Q: What does r2SCAN+rVV10 give for the reaction Zr-O + HBr → Zr-Br + H-O of one molecule with one Zr-O bond in ZrO$_2$ (amorphous) (for cleavage of one 1.96 Å bond selected for a low transition-state energy, where the attacked Zr has 6 O neighbors and the departing O has 2 Zr neighbors, with an Zr–O–Zr angle of 146°) (remark: not checked against measurements; a learned potential made the glass; other bonds change too; the search is unsure in glasses with a metal)?
A: The energy of the molecule beside the bond before it reacts (relative to the free gas and the empty glass) is 1.17 eV.

Q: What does rev-vdW-DF2 on r2SCAN+rVV10 geometries give for the reaction Ge-Se + HBr → Ge-Br + H-Se of one molecule with one Ge-Se bond in vitreous GeSe$_{2}$ (attack on the Ge of an GeSe3 unit at one 2.5 Å bond chosen for a low saddle point, leaving Se shared by 2 Ge with a bridging angle of 93°) (remark: not checked against measurements; a learned potential made the glass)?
A: The energy of the molecule beside the bond before it reacts (relative to the free gas and the empty glass) is -0.48 eV.

Q: What does PBE0-D3(BJ) on r2SCAN+rVV10 geometries give for the reaction Sn-O + NH3 → Sn-NH2 + H-O of one molecule with one Sn-O bond in vitreous ZnSnO$_{3}$ (at a representative 2.06 Å Sn–O bond, with the attacked Sn coordinated by 6 O, and the leaving O by 2 Zn and 2 Sn at 91°, 98° and 104° to that bond) (remark: not checked against measurements; a learned potential made the glass; other bonds change too; the search is unsure in glasses with a metal; includes a lasting rearrangement of the glass)?
A: The energy of the molecule beside the bond before it reacts (relative to the free gas and the empty glass) is 1.25 eV.

Task: estimate the rev-vdW-DF2 on r2SCAN+rVV10 geometries result for the reaction Nb-O + H2S → Nb-SH + H-O of one molecule with one Nb-O bond in vitreous Nb$_{2}$O$_{5}$ (single typical site: bond length 2.01 Å, Nb under attack with 5 O neighbors, departing O with 2 Nb neighbors and a bond angle of 141°) (remark: not checked against measurements; a learned potential made the glass; other bonds change too; the search is unsure in glasses with a metal).
Answer: energy of the molecule beside the bond before it reacts (relative to the free gas and the empty glass) 0.03 eV

Task: estimate the r2SCAN+rVV10 result for the reaction Si-N + H2 → Si-H + H-N of one molecule with one Si-N bond in vitreous Si$_{4}$O$_{5}$N$_{2}$ (single bond of length 1.8 Å chosen for a low saddle-point energy, nearest neighbours 3 N and 1 O for the attacked Si and 3 Si for the leaving N, angles to the bond at the latter 88° and 129°) (remark: not checked against measurements; a learned potential made the glass).
Answer: energy of the molecule beside the bond before it reacts (relative to the free gas and the empty glass) -0.13 eV

Task: estimate the r2SCAN on r2SCAN+rVV10 geometries result for the reaction Si-Si + CH3OH → Si-OCH3 + H-Si of one molecule with one Si-Si bond in amorphous Si:H at 10 at.% H concentration (cell composition H$_{12}$Si$_{108}$) (for a typical Si–Si bond of 2.36 Å, with 4 Si neighbors on the attacked atom and 4 on the leaving atom, whose other bonds make angles of 88°, 102° and 111° with this bond) (remark: not checked against measurements; a learned potential made the glass; some cells of the glass have a lower form).
Answer: energy of the molecule beside the bond before it reacts (relative to the free gas and the empty glass) 0.31 eV

Task: estimate the r2SCAN on r2SCAN+rVV10 geometries result for the reaction In-O + H2S → In-SH + H-O of one molecule with one In-O bond in vitreous InGaZnO$_{4}$ (site: one bond selected for low TS energy, length: 2.09 Å, attacked In neighbours: 5 O, leaving O neighbours: 1 Zn + 2 In, angles to the bond at O: 93°, 132°) (remark: not checked against measurements; a learned potential made the glass; other bonds change too; the search is unsure in glasses with a metal; includes a lasting rearrangement of the glass).
Answer: energy of the molecule beside the bond before it reacts (relative to the free gas and the empty glass) 1.52 eV

Task: estimate the PBE0-D3(BJ) on r2SCAN+rVV10 geometries result for the reaction P-O + H2S → P-SH + H-O of one molecule with one P-O bond in borophosphosilicate glass with three B and two P to 14 Si (modelled as Si28B6P4O75) (at one 1.57 Å bond picked for a low transition state and for a low product, with the attacked P bonded to 4 O, and the leaving O to 1 P and 1 Si at an angle of 151° to the bond) (remark: not checked against measurements; the glass is a bond-switching model).
Answer: energy of the molecule beside the bond before it reacts (relative to the free gas and the empty glass) -0.34 eV

Q: What does PBE0-D3(BJ) on r2SCAN+rVV10 geometries give for the reaction In-O + H2 → In-H + H-O of one molecule with one In-O bond in amorphous In2O3 (at one 2.24 Å bond picked as typical, with the attacked In bonded to 6 O, and the leaving O to 4 In at angles of 97°, 99° and 111° to the bond) (remark: not checked against measurements; a learned potential made the glass; the search is unsure in glasses with a metal)?
A: The energy of the molecule beside the bond before it reacts (relative to the free gas and the empty glass) is 1.37 eV.

Task: estimate the r2SCAN+rVV10 result for the reaction P=O + HCl → P(Cl)-OH of one molecule with one P=O bond in phosphosilicate glass with one P to eight Si (modelled as Si32P4O74) (at one 1.45 Å bond picked for a low transition state, with the attacked P bonded to 4 O, and the double bond's O to 1 P) (remark: not checked against measurements; the glass is a bond-switching model).
Answer: energy of the molecule beside the bond before it reacts (relative to the free gas and the empty glass) -0.39 eV

Task: estimate the rev-vdW-DF2 on r2SCAN+rVV10 geometries result for the reaction Sn-O + H2O → Sn-OH + H-O of one molecule with one Sn-O bond in amorphous SnO2 (at one 1.97 Å bond picked for a low product, with the attacked Sn bonded to 5 O, and the leaving O to 2 Sn at an angle of 142° to the bond) (remark: not checked against measurements; a learned potential made the glass; other bonds change too; the search is unsure in glasses with a metal).
Answer: energy of the molecule beside the bond before it reacts (relative to the free gas and the empty glass) -0.34 eV

Q: What does r2SCAN+rVV10 give for the reaction B-C + HBr → B-Br + H-C of one molecule with one B-C bond in amorphous SiBCN with 8 at.% H (Si$_{28}$B$_{24}$N$_{54}$C$_{8}$H$_{10}$ model) (at one 1.61 Å bond picked for a low transition state and for a low product, with the attacked B bonded to 2 N and 1 C, and the leaving C to 4 B at angles of 109°, 111° and 118° to the bond) (remark: not checked against measurements; the glass is a bond-switching model; this glass's gap and easiest reactions may be those of defects)?
A: The energy of the molecule beside the bond before it reacts (relative to the free gas and the empty glass) is -0.76 eV.

Task: estimate the r2SCAN on r2SCAN+rVV10 geometries result for the reaction Ge-Se + H2 → Ge-H + H-Se of one molecule with one Ge-Se bond in vitreous GeSe (one typical site, bond length 2.4 Å, attacked Ge bound to 2 Se and 2 Ge, leaving Se bound to 2 Ge with a bond angle of 96°) (remark: not checked against measurements; a learned potential made the glass).
Answer: energy of the molecule beside the bond before it reacts (relative to the free gas and the empty glass) 0.16 eV

Q: What does r2SCAN on r2SCAN+rVV10 geometries give for the reaction Si-O + CH3OH → Si-OCH3 + H-O of one molecule with one Si-O bond in a-SiOC (9 at.% C, H-free, Si$_{42}$C$_{10}$O$_{64}$ supercell) (attack on the Si of an SiO4 unit at one 1.67 Å bond chosen for a low saddle point, leaving O shared by 2 Si with a bridging angle of 158°) (remark: not checked against measurements; the glass is a bond-switching model; other bonds change too)?
A: The energy of the molecule beside the bond before it reacts (relative to the free gas and the empty glass) is -0.81 eV.

Q: What does PBE0-D3(BJ) on r2SCAN+rVV10 geometries give for the reaction Si-N + CH3OH → Si-OCH3 + H-N of one molecule with one Si-N bond in amorphous SiOCN with 11 at.% H (Si$_{40}$O$_{40}$N$_{18}$C$_{10}$H$_{14}$ model) (one representative scissile bond of 1.74 Å making angles of 107° and 124° at N, first shells: 2 O and 2 N around the attacked Si, 3 Si around the leaving N) (remark: not checked against measurements; the glass is a bond-switching model)?
A: The energy of the molecule beside the bond before it reacts (relative to the free gas and the empty glass) is -0.73 eV.

Q: What does PBE0-D3(BJ) on r2SCAN+rVV10 geometries give for the reaction Si-O + CH3OH → Si-OCH3 + H-O of one molecule with one Si-O bond in methylated silica glass (SiCOH) with three Si atoms per methyl group (simulation cell Si$_{30}$C$_{10}$O$_{55}$H$_{30}$) (single typical site: bond length 1.62 Å, Si under attack with 4 O neighbors, departing O with 2 Si neighbors and a bond angle of 136°) (remark: not checked against measurements; the glass is a bond-switching model)?
A: The energy of the molecule beside the bond before it reacts (relative to the free gas and the empty glass) is 0.06 eV.